an O vacancy with added 2 F near the interface of orthorhombic Hf0.5Zr0.5O2(100) on amorphous Al2O3, 0.7 Å into the amorphous Al2O3 from interface 1 / hybrid DFT (HSE06) (remark: one site in one model; a lower structure may be missing; not checked against measurements) / passivation reaction energy (negative if exothermic) exchanging atoms with F2 molecules (Fermi level at mid-gap of orthorhombic Hf0.5Zr0.5O2) -7.01 eV / passivation reaction energy (negative if exothermic) from 2 HF, releasing H2 (Fermi level at mid-gap of orthorhombic Hf0.5Zr0.5O2) -1.20 eV